Simulation summary

## Re2AuPdN4 (Pm, No. 6)
r2SCAN meta-GGA results
modulus of elasticity in shear: 112 GPa
modulus of elasticity: 294 GPa

## OsSi4P4 (P1, No. 1)
r2SCAN meta-GGA results
formation enthalpy: -0.38 eV per atom